Calculated properties

Crystal & Symmetry & Case & Functional & Remark & Result \\
\hline
YZn2Al2 & I4/mmm & - & DFT (PBEsol) & - & minimum optical phonon frequency ω_min at the Γ point (imaginary modes negative) 101.6 cm-1 \\
Mg6PdIn2 & P-62m & - & MS1 & - & ΔH_f -0.31 eV atom⁻¹ \\
TiPdAu2 & Pmmn & - & vdW-DF-C09 & - & N(E) within ~0.2 eV of E_F 0.647 states/eV per atom \\
Ca2MgCo2 & Immm & - & HSE06 hybrid DFT & - & total magnetic moment per atom 0.64 μB per atom \\
BaAuZnIn & R3m & - & HSE06 hybrid DFT & - & ΔH_f -0.45 eV atom⁻¹ \\
NbCuZn & Cmcm & - & BEEF-vdW & - & calculated E_gap 0.00 eV \\
Zn2Pb3S3Se2 & R-3m & - & r2SCAN meta-GGA & - & atomic volume 23.2 Å3/atom \\
GeZr2O6 & Cm & - & r2SCAN meta-GGA & - & lattice parameter a 14.64 Å; unit-cell parameter b 3.153 Å; lattice parameter c 4.872 Å; density 5.184 g cm⁻³; mean nearest-neighbour distance 1.981 Å; conventional-cell β 90.44 ° \\
Cs2BaSn2Te4 & C2/m & - & r2SCAN+SOC & - & conduction-band effective mass 0.27 mₑ \\
WIr2Cu & I4/mmm & - & HSE06 hybrid DFT & without LO-TO splitting & maximum zone-center phonon frequency (no LO-TO splitting) 225 cm-1 \\
AgBiOTe & P4/nmm & - & AM05 & doubtful: the gap is so narrow that the bands may be crossed or inverted & calculated minimum direct energy gap 0.410 eV \\
Pt7Ni2 & P-31m & +2.4% (11-20) biaxial strain & optB86b-vdW & - & total magnetic moment per atom 0.37 μB per atom \\
K2NaRhH6 & P-3m1 & - & MS1 & - & ΔH_f -0.41 eV atom⁻¹ \\
Li2ThSnSe4 & P2/m & -1% biaxial strain in the (001) plane & DD-r2SCANH & - & calculated minimum direct energy gap 1.737 eV \\
BePd2 & I4/mmm & - & PET-OMat-S (machine-learned potential) & - & ΔH_f -0.52 eV atom⁻¹ \\
Ti2TaRh3 & P4/mmm & - & DFT (PBEsol) & - & ΔH_f -0.66 eV atom⁻¹ \\
SnPb5C2 & I-4 & - & r2SCAN meta-GGA & - & atomic volume 27.8 Å3/atom \\
NaRb2TlF6 & R-3 & - & DD-r2SCANH & - & calculated minimum direct energy gap 8.983 eV \\
Cs3TlF4 & R3m & - & TM & - & conduction-band effective mass 0.67 mₑ \\
MgSc2HfO6 & R3 & - & DFT (PBEsol) & doubtful & conduction-band effective mass 2.12 mₑ \\
Sr2AuAg & P4/mmm & - & PBEsol+SOC & - & calculated E_gap 0.00 eV \\
Sr2PtZn & Amm2 & - & r2SCAN+SOC & - & atomic volume 28.5 Å3/atom \\
MgTiRhGa & F-43m & - & HSE06 hybrid DFT & - & calculated E_gap 1.16 eV \\
MgGa2Se4 & P-42m & - & PBEsol+D3(BJ)-ATM & - & elastic constant C33 53.70 GPa; elastic constant C44 23.41 GPa; Poisson's ratio (Voigt–Reuss–Hill average) 0.303; polycrystalline longitudinal sound velocity 3.874 km/s; transverse acoustic velocity v_T in polycrystalline form 2.060 km/s; Debye temperature Θ_D from the average sound velocity 237.9 K \\